formula, space group, case, theory, remark, surface energy [J/m²]
hexagonal rubidium nickel bromide RbNiBr3 (10-10) surface, P63/mmc, 12.5 Å thick, r2SCAN, not the ground state, 0.11
hexagonal beryllium hafnium silicide BeHfSi (11-20) surface, P63/mmc, 3.7 Å thick, GAM, -, 2.92
tetragonal intermetallic CaRhIrSn2 (100) surface, P4/nmm, 8.8 Å thick, MACE-MPA-0 (machine-learned potential), -, 0.84
cubic intermetallic Ti2MoPd (110) surface, Fm-3m, 8.8 Å thick, PET-MAD-S 1.6 (machine-learned potential), -, 2.53
tetragonal intermetallic Ta8Pt (100) surface, I4/mmm, 14.4 Å thick, r2SCAN, -, 3.35
rhombohedral intermetallic Cr3Fe (0001) surface, R-3m, 5.6 Å thick, PBEsol, doubtful, 3.50
cubic intermetallic TiNbMnRu (110) surface, F-43m, 4.3 Å thick, PBEsol+SOC, doubtful: it includes the strain energy of another functional's geometry, 2.78
Y5Ir4Ni, P4/mmm, "(110) surface, 9.4 Å film", SevenNet-l3i5 (machine-learned potential), -, 0.85